Computed values

When Li2SrGeS4 (space group I-42m) is calculated with DFT-PBEsol, the modulus of rigidity (Hill average) is 24.78 GPa, the Hill-averaged Young's modulus is 62.80 GPa, the C11 is 88.15 GPa, the C12 is 29.93 GPa, the C13 is 29.77 GPa and the C33 is 57.52 GPa.

When Pb substituting for Bi (site 1 of 2) in ScBi2GaO6 (space group R3) (1 in 8) is calculated with DFT-PBEsol, the substitution energy E_sub is 1.26 eV.

We ran DFT (LDA) on Ga1 Ge2 Sb1 Te5 (space group P3m1) and found that its DOS within ~0.4 eV of EF is 0.382 states/eV per atom.

We ran PET-OMat-S (machine-learned potential) on the (110) surface of Ti5Te2Se2 (space group C2/m) (6.7 Å film) and found that its E_surf is 1.08 J m⁻².